DFT results

With vdW-DF-cx, we obtain for ordered In₀.₄Al₀.₆N [R3m] (+1% (0001) biaxial strain) a calculated lowest direct bandgap of 0.983 eV.
With HSE06, we obtain for barium magnesium oxide (BaMg₂O₃) [Immm] a calculated lowest direct bandgap of 4.886 eV.
With WC, we obtain for ZrCoAs [F-43m] a calculated lowest direct bandgap of 1.946 eV.
With r2SCAN, we obtain for ordered GeS₀.₅Te₀.₅ [Cm] (-1% (001) biaxial strain) (remark: doubtful: it relaxed to a cell whose proportions differ from the given one's by over 8%) a calculated lowest direct bandgap of 0.918 eV.
Calculations on Ba2PbSnSe3S [Pm] (+1% uniaxial strain along [001]) with DD-r2SCANH yield a calculated lowest direct bandgap of 2.129 eV.
With HSE06, we obtain for ordered ZnSn₀.₇₅Ge₀.₂₅N₂ [P1] (under an applied pressure of 15 GPa) a calculated lowest direct bandgap of 2.079 eV.
With DD-r2SCANH, we obtain for ordered Cd₀.₇₅Zn₀.₂₅S₀.₇₅Te₀.₂₅ [Pm] (+0.5% (010) biaxial strain) a calculated lowest direct bandgap of 2.120 eV.
Calculations on ordered Ti₀.₂₅Zr₀.₇₅S₀.₂₅Se₁.₇₅ [P3m1] (+1% (0001) biaxial strain) with TASK yield a calculated lowest direct bandgap of 0.695 eV.